DFT results

CuAu-ordered AlAs2Ga in P-4m2, Ba incorporated on the Al sublattice (BaAl), an ordered alloy by r²SCAN (remark: this charge state isn't settled) => QTAIM charge of the Ba atom with the defect in the +1 charge state 1.29 e